DFT results

Task: estimate the r2SCAN meta-GGA result for a recoiling Mo atom in Mo1 S2 (2H phase, CN = 6 (S), 150-atom supercell, T = 0 K, r2SCAN+rVV10 lattice parameters, v₀ ∥ [-1 0.52 0.48 0.11], 36° from a bond axis, miss distance 0.9 Å to the Mo atom 3.0 Å ahead, single MD trajectory, 32.6 eV PKA) (remark: not checked against measurements; run without spin, though a magnetic state lies lower).
Answer: stored energy of the relaxed damage 8.67 eV

Q: What does r2SCAN molecular dynamics give for a recoiling In atom in InP [F-43m] (bonded to 4 P, 144-atom cell at 0 K, kicked about 3° off [-1-1-1], 68° from pointing at a bonded neighbour, on a line that passes 2.2 Å from the P atom 4.4 Å ahead) (remark: not checked against measurements)?
A: The stored energy of the relaxed damage for a recoil energy of 10.9 eV is 5.48 eV and the stored energy of the relaxed damage for a recoil energy of 11.9 eV is 5.48 eV.